Calculated properties

At the PBEsol level, the carbon (111) surface (#227) (hydrogen-terminated film, 12.3 Å thick) shows an E_vac − E_CBM of 0.80 eV.